Computed values

PBEsol run on chalcopyrite GaCuTe2 finished: conduction-band effective mass = 0.04 m₀